Te2S5 (space group #19) by r²SCAN+rVV10 → energy of formation 0.04 eV per atom
Ge2Te (space group #63) by PET-MAD, harmonic, on a structure that the potential relaxed and DFT didn't → lowest optical phonon at Γ (negative if imaginary) by a learned potential 39 cm⁻¹, highest phonon at Γ without the LO shift by a learned potential 278 cm⁻¹, lowest phonon among the waves that double the cell (negative if imaginary) by a learned potential 14 cm⁻¹, most imaginary phonon (negative, or 0 if there is none) by a learned potential 0 cm⁻¹, top of the phonon spectrum by a learned potential 278 cm⁻¹, mean phonon frequency by a learned potential 150 cm⁻¹
FeRhAl2 (space group #139) by r2SCAN meta-GGA → net moment 0.00 μB per atom
ScGe3N5 (space group #87) by r2SCAN meta-GGA → energy of formation -0.54 eV per atom
ScCr2Co (space group #160) by r2SCAN meta-GGA → largest atomic moment 2.88 μB, magnetisation 0.05 T, size of the spin polarisation at Fermi level 42 %
CuSiO3 (space group #57) by r²SCAN+U (remark: the magnetic order is undecided) → net moment 0.00 μB per atom
FeHf2ZrN5 (space group #8) by r2SCAN meta-GGA → largest atomic moment 3.13 μB, magnetisation 0.00 T, size of the spin polarisation at Fermi level 0.00 %
Cu2NbO3 (space group P-1) by r2SCAN meta-GGA → energy of formation -1.70 eV per atom